At the EAM (force field) level, Ag₃Cu₇ (P4/mmm, no. 123) (remark: doubtful: it relaxed to a cell whose proportions differ from the given one's by over 8%) shows an incompressibility of 136 GPa.
According to SevenNet-l3i5 (machine-learned potential), Y6AsBi4Sb (C2) has an incompressibility of 55 GPa.
According to PBEsol, ZrPdGe (P2₁/m, no. 11) has an incompressibility of 168 GPa.
According to PET-MAD-S 1.6+D3(BJ) (machine-learned potential), Ca₆SeTe₅ (C2/m, no. 12) has an incompressibility of 43 GPa.
According to MACE-MPA-0 (machine-learned potential), Ga₆AlN₇ (R3m, no. 160) has an incompressibility of 156 GPa.
At the MACE-MPA-0 (machine-learned potential) level, Ta4Nb3N7 (P-6m2) shows an incompressibility of 402 GPa.
According to rev-vdW-DF2, Ga₅BN₆ (P-62m, no. 189) has an incompressibility of 95 GPa.
According to PBEsol, SrIrSi (P2₁3, no. 198) has an incompressibility of 90 GPa.
According to PBEsol, BaCaNi (P21/m) has an incompressibility of 18 GPa.
At the PBEsol level, SrPtO₃ (R-3, no. 148) shows an incompressibility of 133 GPa.
According to PBEsol, TaCrGe (P-62m, no. 189) has an incompressibility of 226 GPa.
At the MACE-MPA-0 (machine-learned potential) level, Zr₃CoBi (P2₁/m, no. 11) shows an incompressibility of 79 GPa.
According to PET-OMat-S+D3(BJ) (machine-learned potential), RbAlS₂ (C2, no. 5) has an incompressibility of 13 GPa.
At the PET-OMAD-S (machine-learned potential) level, In₅Te₂SeS₂ (R-3m, no. 166) shows an incompressibility of 52 GPa.
According to PBEsol, LaY2Ga6 (R-3m) has an incompressibility of 79 GPa.
According to PBEsol, Ba2SrCaTe4 (P2/m) has an incompressibility of 35 GPa.
According to PBEsol, CdSbO₂Cl (P2₁/m, no. 11) has an incompressibility of 56 GPa.
According to PBEsol, InGaAs2 (Cmmm) has an incompressibility of 54 GPa.
At the PET-OMat-S (machine-learned potential) level, In2GaP3 (Cm) shows an incompressibility of 62 GPa.
According to PBEsol, ScIn₃GaN₅ (Imm2, no. 44) has an incompressibility of 146 GPa.
At the PET-OMAD-S (machine-learned potential) level, Ba₂Au₃Ge (Pmm2, no. 25) shows an incompressibility of 50 GPa.
According to EAM (force field), Co₂Pt₃Cu (P4/mmm, no. 123) has an incompressibility of 221 GPa.
According to PET-OMat-S (machine-learned potential), Sr₆PtBi₂ (P-62m, no. 189) has an incompressibility of 27 GPa.
At the r2SCAN level, Cs₂AsPS₆ (Imm2, no. 44) shows an incompressibility of 9 GPa.
At the r2SCAN level, YZr₃Cu₂ (P4mm, no. 99) shows an incompressibility of 94 GPa.
According to PET-OMat-S+D3(BJ) (machine-learned potential), ordered ZnSe₀.₆Te₀.₄ (R3m, no. 160) has an incompressibility of 55 GPa.
According to PBEsol, Mn5Ni (P-62m) has an incompressibility of 303 GPa.
According to PBEsol, HfNb₇C₆Si₂ (P3m1, no. 156) has an incompressibility of 249 GPa.
According to PET-OMat-S (machine-learned potential), FeCoB2 (P21/c) has an incompressibility of 283 GPa.
According to PET-OMAD-S (machine-learned potential), BaCaSc₈Ga₁₀ (I4/mmm, no. 139) has an incompressibility of 67 GPa.
At the r2SCAN level, CsGeSbBr₆ (P312, no. 149) shows an incompressibility of 12 GPa.
According to SevenNet-0 (machine-learned potential), Ga₂Ge₂O₇ (C2/m, no. 12) has an incompressibility of 152 GPa.